crystal & space group & case & functional & remark & net magnetic moment of the simulation cell (spin only) [μ_B] & largest local magnetic moment (spin contribution) [μ_B] \\
\hline
ordered Ga$_{0.5}$Al$_{0.5}$N & #156 & neutral vacant nitrogen site (next to 1 Al and 3 Ga), supercell of 36 atoms & DFT-PBEsol & doubtful & 0.101 & 0.011 \\